crystal & symmetry & case & theory & remark & DOS at EF [states/eV per atom] \\
\hline
ordered NiGe0.5Si0.5 & Pmc2_1, orthorhombic & under biaxial strain of -3% in the (001) plane & PBE & - & 0.261 \\
WCrN2 & P3m1 & - & LAK & doubtful & 0.503 \\
Cd3S2Se & P-3m1, trigonal & under biaxial strain of +1% in the (10-10) plane & PBEsol+SOC & - & 0.097 \\
ClZr & F-43m, cubic & - & PBEsol & - & 1.469 \\